First-principles data

r2SCAN+rVV10//rev-vdW-DF2 gives Rh(CH₂CHCH₂)₃* + O* -> Rh(CH₂CHCH₂)₂(CH₂CHCH)* + OH* on Rh (100) (remark: the same calculation in rev-vdW-DF2 missed its lab check; a bond is so stretched that an adsorbate may be little more than its pieces; the barrier may be far too high, as the path may not begin at the reactant's lowest pose) a reaction barrier referenced to the separately adsorbed reactants of 1.01 eV.
rev-vdW-DF2 predicts that surface-bound Al(CH₃)₃ on aluminum-terminated Ni₂Al₃(101̄1) (remark: some starts fell apart, so it may be short-lived) has an adsorption-induced change in zero-point energy of 0.02 eV, a net adsorbate charge (Bader partitioning of the electron density) of -0.57 e, a ΔΦ upon adsorption (1 adsorbate per 1.21 nm²) of 0.01 eV and a highest harmonic vibrational frequency of the adsorbate of 3008 1/cm.